First-principles data

With r²SCAN, we obtain for cubic Na2MnAlH6 (Fm-3m) a cell volume per atom of 10.0 A^3/atom.
Calculations on trigonal MnPd2F6 (P312) with r2SCAN+U yield a cell volume per atom of 13.4 A^3/atom.